DFT results

Q: What does MACE-MPA-0+D3(BJ) (machine-learned potential) give for CuCd₂AlTe₄ (space group #121)?
A: The elastic constant C44 is 21.06 GPa, the Poisson's ratio (Hill average) is 0.359, the longitudinal speed of sound in a polycrystal is 3.460 km/s, the transverse speed of sound in a polycrystal is 1.621 km/s and the elastic Debye temperature is 173.0 K.

Q: What does SevenNet-l3i5 (machine-learned potential) give for GaIn₃N₃As (space group #156)?
A: The elastic constant C44 is 14.00 GPa, the Poisson's ratio (Hill average) is 0.394, the longitudinal speed of sound in a polycrystal is 4.241 km/s, the transverse speed of sound in a polycrystal is 1.774 km/s and the elastic Debye temperature is 230.4 K.